- hexagonal close-packed Zn, interstitial H atom: r2SCAN E_b of one added H atom -0.84 eV, relaxation volume of one H interstitial 10.6 Å^3, change in total magnetization of the cell upon insertion of one H atom 0.00 μB